{"formula": "CoCp(CO)2 adsorbed on bare Ta(110)", "case": "molecular adsorption, coverage 0.81 nm⁻²", "xc": "vdW-DF2", "length of the shortest adsorbate-to-surface C-Ta bond [Å]": 2.17}